Formula, Space group, Case, Functional, Force from third-order IFCs as % of that from second-order IFCs at classical thermal displacements, Four-phonon percentage of the total scattering rate of heat-carrying phonons, Tunnelling contribution as a percentage of thermal conductivity
Mg2Si, Fm-3m, at 300 K, r²SCAN, 20, 9, 1